Calculated properties

* SiO2 (amorphous, 4.1 surface OH per nm²), C atom (in C3H9O3Si; bonded to 3 H and O; one of 3 alike) of the adsorbed product of the step O-H* + SiPh(OMe)3 → O-Si(OMe)3* + C6H6, coverage = 0.69/nm2: r2SCAN ΔSCF on r2SCAN+rVV10 geometries (remark: its lab check passed, but had no case like this; one small patch, and a learned potential made the glass; the surface is metastable, as it has a lower form; the product may have lower forms) C 1s core ionization energy (relative to the vacuum level of the surface with no adsorbate, calibrated using one experimental peak) 292.23 eV
* Ru(0001)-(2×2) with 0.25 ML of O in hcp sites, C atom (bonded to 2 H, C and Ru) of intact adsorbed (2,4-dimethylpentadienyl)(ethylcyclopentadienyl)ruthenium, coverage = 0.99/nm2: r2SCAN ΔSCF on r2SCAN+rVV10 geometries (remark: its lab check passed, but had no case like this) carbon 1s electron binding energy below the Fermi level after calibration against a single experimental peak 283.90 eV
* fluorinated (-111) face of monoclinic-phase HfO2 carrying 18.3 fluorine atoms per square nanometer, C atom (bonded to 3 H and C; one of 2 alike) of intact adsorbed acetylacetone (enol), coverage = 0.76/nm2: r2SCAN ΔSCF on r2SCAN+rVV10 geometries (remark: its lab check passed, but had no case like this; the surface is metastable, as it has a lower form; a bond of the surface opens) C 1s core ionization energy (relative to the vacuum level of the surface with no adsorbate, calibrated using one experimental peak) 292.33 eV